First-principles data

AlKTe$_{2}$ (space group I4/mcm), neutral aluminum vacancy defect; r2SCAN+rVV10 with the RPA's correction; Al vacancy formation energy with RPA correction 3.73 eV